First-principles data

In the lab, Pb3Zn3TeO14P2 (P321) shows a density of 6.469 g/cm³ (trigonal, calculated from X-ray cell).
Q: What does DFT (r2SCAN) give for trigonal Pb3Zn3TeO14P2 (#150)?
A: The D_calc is 6.44 g cm⁻³, the ΔE vs. competing phases is -24 meV atom⁻¹ and the E_coh is 4.51 eV/atom.